First-principles data

* tantalum vanadium carbide Ta2VC3 (P-3m1), -2.4% uniaxial strain along [0001]: MACE-MPA-0 (machine-learned potential) cell volume per atom 10 Å³/atom
* Nb-W compound NbW6 (Fmmm), +0.5% uniaxial strain along [001]: GFN1-xTB (tight binding) cell volume per atom 17 Å³/atom